Computed values

- hydroxylated (0001) surface of α-Al₂O₃ with a bridging OH density of 15.3 nm⁻², W atom (in C10H24N3W; bonded to 3 N, and to 3 O of the surface) of the adsorbed product of the step O-H* + W(NtBu)2(NMe2)2 → O-W(NtBu)2(NMe2)* + HNMe2, θ = 0.73 nm⁻²: r2SCAN+rVV10 (remark: the product may have lower forms) shortest W-N bond distance 1.75 Å, maximum bond distance r_max(W–N) 2.02 Å, closest W–O contact distance to the surface 2.00 Å, maximum W–O bond distance to the substrate 2.43 Å, vertical offset Δz from the highest non-H atom of the pre-adsorption surface 1.7 Å